Calculated properties

## adsorbate-free monoclinic ZrO2(-111), band of the antisymmetric C-H stretch of CH3 bonded to N (the lower in wavenumber of 2 such; one mode per cell) at the reacting site after the step SiMe3(NMe2) → SiMe3* + NMe2*, 1.3 nm² cell
rev-vdW-DF2 results
remark: such values missed their lab check in r2SCAN+rVV10; the product may have lower forms
wave number (harmonic): 2912 1/cm